First-principles data

At the r2SCAN+rVV10 level, H/Mo(100) with 1.3 H atoms nm⁻² adsorbed on the originally clean surface (0.79 nm^2 surface supercell) (remark: r2SCAN+rVV10's magnetism here may be an artefact) shows a broken back-bond count per simulation cell of 0.
At the ωB97X-D3(BJ) level, the gas-phase addition Ta((CH3)3CN)(N(CH3)2)3 + SiH4 → Ta((CH3)3CNH)(N(CH3)2)3(SiH3) shows an activation entropy at 298 K and 1 bar relative to the separated reactants on the singlet surface of -142.4 J/(mol K) and a ZPVE term in the enthalpy barrier for the singlet channel with respect to infinitely separated reactants of 0.1 kJ mol⁻¹.
At the r2SCAN+rVV10 level, the reaction La* + 3 F* + CF3COOH(g) → La vacancy + LaF2(CF3COO)(g) + HF(g) at a top La atom (originally bonded to 9 F) on (0001) surface of LaF3 (1.33 nm^2 surface supercell) (remark: this method missed its lab check on which materials etch) shows an overall energy of reaction per atom etched of 6.04 eV.
According to r²SCAN, an La atom inserted into amorphous Y2O3 (charge state q = +3, arithmetic mean over cells) (remark: a learned potential made the glass) has a Q_Bader(La) at the initial minimum of the migration path of 2.08 e, a net magnetic moment (spin) before the hop of 0.0 μ_B, a nearest-neighbor distance of La in the initial state of migration of 2.27 Å and a strain energy of the glass in the initial state of migration of 3.21 eV.